DFT results

With PBE0-D3(BJ)/SMD//B3LYP-D4, we obtain for the aqueous cleavage of the Hf-O bond of Hf(OH)3-OAl(OH)2(H2O) (a cluster model of doped or mixed HfO2) by water (3 further explicit waters, in pure water, hydrolysis) (remark: this method missed its lab check; includes the metal's uptake of water; the metal may hold too few waters; forms with a further bridge, which can be much lower, were left out) a Gibbs energy of the transition state relative to the separated reactants (Hf-O breaks, 25 °C) of -13.0 kJ/mol. Calculations on the aqueous reaction of the OH⁻ ion with TiF3-NHTi(OH)3 (a model cluster for the oxidised surface of titanium nitride) that breaks the Ti–N bond (microsolvated by 3 additional H2O, c(etchant) = 1 mol/L, bond hydrolysis) with LC-ωPBE-D3(BJ)/SMD//B3LYP-D4 (remark: this method missed its lab check; no saddle was found, so a constrained structure stands in for it; includes the metal's uptake of water; the metal may hold too few waters; forms with a further bridge, which can be much lower, were left out) yield a Gibbs energy of the transition state relative to the separated reactants (Ti-N breaks, 25 °C) of -112.6 kJ/mol. With ωB97M-V/SMD//B3LYP-D4, we obtain for Ge(SiH3)3-H + CH3CO3H + HF in water, oxidation at the Ge-H bond (cluster model of SiGe) (one-step oxidation by 1 molar preassociated etchant with 3 added explicit waters) (remark: this method missed its lab check; probably too high, as this functional overestimates saddles with a long O-O bond) a Gibbs energy of the transition state relative to the separated reactants (Ge-O forms, H-O forms, Ge-H breaks and O-O breaks, 25 °C) of 127.3 kJ/mol. With PBE0-D3(BJ)/SMD//B3LYP-D4, we obtain for Ta–O bond cleavage in TaO(OH)2-OTaO(OH)2 (a cluster model of Ta2O5) by OH⁻ in aqueous solution (no additional explicit H2O molecules, 1 mol/L etchant, hydrolytic route) (remark: this method missed its lab check; in ωB97M-V/SMD it lies below a neighboring minimum, so is no barrier from that side; includes the metal's uptake of water; the metal may hold too few waters; with so few waters the separated reactants lie too high, so the etchant seems too reactive; forms with a further bridge, which can be much lower, were left out) a Gibbs energy of the transition state relative to the separated reactants (Ta-O breaks, 25 °C) of -59.0 kJ/mol. With r²SCAN-D4/SMD//B3LYP-D4, we obtain for the Y-O bond-breaking step in wet etching of Y2O3 (modeled by the Y(OH)F(H2O)-OY(OH)2(H2O) cluster) by liquid water (+3 explicit H2O, pure H2O, hydrolysis) (remark: this method missed its lab check; includes the metal's uptake of water; the metal may hold too few waters; forms with a further bridge, which can be much lower, were left out) a Gibbs energy of the transition state relative to the separated reactants (Y-O breaks, 25 °C) of -49.5 kJ/mol and a Gibbs energy of the product complex relative to the separated reactants (25 °C) of -62.5 kJ/mol. Calculations on the Ge(GeH3)3-H + H2SO5 reaction (Ge–H oxidation, aqueous, Ge cluster model) (one-step oxidation by 1 molar preassociated etchant with 3 added explicit waters) with ωB97M-V/C-PCM//B3LYP-D4 (remark: this method missed its lab check; probably too high, as this functional overestimates saddles with a long O-O bond) yield a Gibbs energy of the transition state relative to the separated reactants (Ge-O forms, H-O forms, Ge-H breaks and O-O breaks, 25 °C) of 148.4 kJ/mol. Calculations on Ge–Si bond cleavage in GeH2(SiH3)-SiH3 (a cluster model of SiGe) by F⁻ in aqueous solution (no further explicit waters, etchant at 1 mol/L, direct path with no adduct) with ωB97M-V/C-PCM//B3LYP-D4 (remark: this method missed its lab check; no saddle was found, so a constrained structure stands in for it; with so few waters the separated reactants lie too high, so the etchant seems too reactive) yield a Gibbs energy of the transition state relative to the separated reactants (Ge-F forms and Ge-Si breaks, 25 °C) of 97.2 kJ/mol. With PBE0-D3(BJ)/SMD//B3LYP-D4, we obtain for the aqueous cleavage of the Si-Cl bond of Si(SiH3)3-Cl (a cluster model of silicon after a halogen's etch) by acid hydrolysis with H3O⁺ (1 further explicit water, etchant at 1 mol/L, direct path with no adduct) (remark: this method missed its lab check; no saddle was found, so a constrained structure stands in for it; with so few waters the separated reactants lie too high, so the etchant seems too reactive) a Gibbs energy of the transition state relative to the separated reactants (Si-O forms and Si-Cl breaks, 25 °C) of 120.1 kJ/mol. With ωB97M-V/SMD//B3LYP-D4, we obtain for the aqueous cleavage of the Al-N bond of Al(OH)2(H2O)-NHAl(OH)2(H2O) (a cluster model of AlN) by water (3 further explicit waters, in pure water, hydrolysis) (remark: this method missed its lab check; includes the metal's uptake of water; the metal may hold too few waters; forms with a further bridge, which can be much lower, were left out) a Gibbs energy of the transition state relative to the separated reactants (Al-N breaks, 25 °C) of 43.1 kJ/mol and a Gibbs energy of the product complex relative to the separated reactants (25 °C) of -54.6 kJ/mol.